First-principles data

Compound	Functional	Area-specific resistance [fΩ m²]
Σ13 coincidence site lattice boundary on the (320) plane in copper	r2SCAN (our DFT code, on a learned potential's structure)	0.1254
cobalt Σ19(331) boundary with N incorporated interstitially at position no. 1	r2SCAN (our DFT code)	1.034
Σ = 11 (113) grain boundary in copper modeled in a 2-fold cell with an interstitial carbon impurity at site 1	r2SCAN (CP2K, on a learned potential's structure)	0.5336
Σ9(221) GB in iridium containing a monovacancy at the large-volume site	r2SCAN (our DFT code, on a learned potential's structure)	0.7167
Σ = 9 (221) CSL boundary in molybdenum with S inserted at interstitial position 1 and a second S in place of the tightly packed Mo atom	LDA (SIESTA, on a learned potential's structure, single-ζ)	1.164
Σ3(111) rhodium grain boundary with sulfur segregated to interstitial site 1	r2SCAN (our DFT code, on a learned potential's structure)	0.5278
Σ13 coincidence site lattice boundary on the (134) plane in molybdenum	LDA (CP2K, unrelaxed, minimal basis)	0.5106
C-decorated Ru (10-11) grain boundary (interstitial site 2 + loose substitutional site, 3× cell)	LDA (SIESTA, unrelaxed, minimal basis)	0.3788
Σ13(510) Cu grain boundary with S substituted at both the loose and tight sites	LDA (CP2K, unrelaxed, minimal basis)	0.7742
Rh Σ11(113) grain boundary with B at interstitial sites 1 and 2	LDA (SIESTA, unrelaxed, minimal basis)	0.3978
a Σ11(113) grain boundary in Cu with B in hole 1 and B for its roomy atom	r2SCAN (CP2K, on a learned potential's structure)	0.5854
Ru bicrystal boundary on (31-40)	LDA (CP2K, unrelaxed, minimal basis)	0.504